Within r2SCAN+rVV10, Rb2NpI4Br2 (C2/m) is found to have a minimum Np–Br interatomic distance of 2.74 Å, a minimum Np–I interatomic distance of 3.00 Å and a minimum Rb–Br interatomic distance of 3.47 Å.
Within r²SCAN, Sc4PdIn12 (Im-3m) is found to have a minimum Pd–In interatomic distance of 2.60 Å, an In–In nearest-neighbor distance of 3.03 Å and a minimum Sc–In interatomic distance of 3.24 Å.